Computed values

Task: estimate the PET-OMAD-S (machine-learned potential) result for YScC3N6 (space group Cm) (1 + 1 superlattice).
Answer: bulk modulus K 110 GPa

Task: estimate the PET-OMat-S (machine-learned potential) result for orthorhombic SnCu2STe2 (space group Imm2).
Answer: bulk modulus K 51 GPa

Q: What does rVV10 give for rhombohedral WZrSe4 (space group R3m) (1 + 1 superlattice)?
A: The bulk modulus K is 44 GPa.

Q: What does SevenNet-l3i5 (machine-learned potential) give for monoclinic GaInPt2Si2 (space group P21/m) (2 + 2 superlattice)?
A: The bulk modulus K is 101 GPa.

Task: estimate the PET-OMat-S (machine-learned potential) result for rhombohedral PbLiNaGeBr6 (space group R3).
Answer: bulk modulus K 6 GPa

Q: What does PET-MAD-S 1.6 (machine-learned potential) give for tetragonal Cu2HgSbSe4 (space group I-42m)?
A: The bulk modulus K is 55 GPa.

Q: What does MACE-MPA-0 (machine-learned potential) give for triclinic FeAlAg2Cl6I2 (space group P1) (1 + 1 superlattice) (remark: doubtful: it relaxed to a cell whose proportions differ from the given one's by over 8%)?
A: The bulk modulus K is 5 GPa.

Task: estimate the HISS result for cubic NiGe2 (nickel digermanide) (space group Fm-3m).
Answer: bulk modulus K 129 GPa

Task: estimate the PET-OMat-S (machine-learned potential) result for Ta2Mo2CoIrRh2 (space group Pmmm) (1 + 1 superlattice).
Answer: bulk modulus K 247 GPa

Q: What does PET-OMat-S (machine-learned potential) give for LuScNAs (space group P21/m) (2 + 2 superlattice)?
A: The bulk modulus K is 117 GPa.

Q: What does SevenNet-l3i5 (machine-learned potential) give for trigonal IrRuGaTi (space group P3m1) (3 + 3 superlattice)?
A: The bulk modulus K is 234 GPa.

Q: What does PET-MAD-S 1.6 (machine-learned potential) give for ZnSnGePBi (space group P1)?
A: The bulk modulus K is 50 GPa.

Q: What does PET-OMat-S (machine-learned potential) give for monoclinic Co8RhIr (space group P2/m) (1 + 1 superlattice)?
A: The bulk modulus K is 164 GPa.

Q: What does PET-MAD-S 1.6 (machine-learned potential) give for trigonal BiCu2Ba2As (space group P-3m1) (2 + 2 superlattice)?
A: The bulk modulus K is 50 GPa.

Task: estimate the MACE-MPA-0+D3(BJ) (machine-learned potential) result for rhombohedral Fe3Hf2As2 (space group R3m).
Answer: bulk modulus K 199 GPa

Task: estimate the MACE-MPA-0 (machine-learned potential) result for orthorhombic Cr2V5Nb5 (space group Pmmm) (1 + 1 superlattice).
Answer: bulk modulus K 187 GPa

Task: estimate the SevenNet-0 (machine-learned potential) result for tetragonal VTaBi2O8 (space group I-4m2) (1 + 1 superlattice).
Answer: bulk modulus K 124 GPa

Q: What does PET-OMat-S (machine-learned potential) give for CaMgGeSiN4 (space group P1) (2 + 2 superlattice)?
A: The bulk modulus K is 121 GPa.

Q: What does SevenNet-0 (machine-learned potential) give for hexagonal IrRuFe6 (space group P-6m2) (1 + 1 superlattice)?
A: The bulk modulus K is 151 GPa.

Task: estimate the GGA-PBEsol result for cubic ZnCo4Hf (space group F-43m).
Answer: bulk modulus K 203 GPa

Q: What does PET-OMat-S (machine-learned potential) give for Rh5Pb (space group Cmmm)?
A: The bulk modulus K is 193 GPa.

Q: What does PET-MAD-S 1.6 (machine-learned potential) give for rhombohedral ZnCN2 (zinc cyanamide) (space group R-3m)?
A: The bulk modulus K is 119 GPa.

Q: What does MACE-MPA-0 (machine-learned potential) give for orthorhombic Al2IrLu (space group Cmcm)?
A: The bulk modulus K is 110 GPa.

Task: estimate the GGA-PBEsol result for cubic Cr4TiHf (space group F-43m) (1 + 1 superlattice).
Answer: bulk modulus K 209 GPa

Q: What does GGA-PBEsol give for CrMoAs4 (space group P-6m2) (1 + 1 superlattice)?
A: The bulk modulus K is 113 GPa.

Q: What does MACE-MPA-0 (machine-learned potential) give for tetragonal In2Co (space group I4/mcm)?
A: The bulk modulus K is 72 GPa.

Task: estimate the MACE-MPA-0 (machine-learned potential) result for FeCoGaGe (space group P4/nmm) (1 + 1 superlattice).
Answer: bulk modulus K 172 GPa

Q: What does SevenNet-0 (machine-learned potential) give for orthorhombic Zr4C3S (space group Cmmm)?
A: The bulk modulus K is 219 GPa.

Q: What does rVV10 give for rhombohedral NbSe2H (space group R3m)?
A: The bulk modulus K is 53 GPa.

Q: What does GGA-PBEsol give for monoclinic Sn4Ca2Se3S3 (space group P2/c) (2 + 2 superlattice)?
A: The bulk modulus K is 57 GPa.

Q: What does MACE-MPA-0 (machine-learned potential) give for orthorhombic CuPdTi2Hf2 (space group Cmmm) (1 + 1 superlattice)?
A: The bulk modulus K is 121 GPa.

Q: What does PET-OMat-S+D3(BJ) (machine-learned potential) give for wurtzite magnesia (space group P63mc)?
A: The bulk modulus K is 114 GPa.
In the lab, MgO (Fm-3m) shows a bulk modulus of 159.9 GPa (isothermal, acoustic).